DFT results

amorphous InGaZnO4 of low density (4.75 g/cm³), In atom (neighbours O at 2.09, 2.18, 2.21, 2.29 and 2.29 Å; nearest metal Ga at 2.96 Å; 1.85 Å from the defect) at an O vacancy (charge +2; the missing O was bonded to 2 In and 1 Ga; nearest metals In at 1.9 Å, In at 2.5 Å, Ga at 2.7 Å, Ga at 3.4 Å and In at 3.8 Å)
functional: r2SCAN meta-GGA
remark: not checked against measurements; a learned potential made the glass; without the cell's charged background, about 0.2 eV higher per unit of positive charge; with the core hole its sign may differ
initial-state In 1s core-level shift (CLS) from the mean In binding energy in the defect-free film: 1.25 eV
In 1s binding energy shift without final-state effects, relative to the same atom in the absence of the defect: 0.75 eV